Crystal; Functional; Remark; Forward activation barrier from the adsorbed reactant [eV]
H-transfer step from adsorbed CCH2CHC to the Ru(0001) surface, CCH2CHC* → CCHCHC* + H*; rev-vdW-DF2; this method missed its lab check; 0.36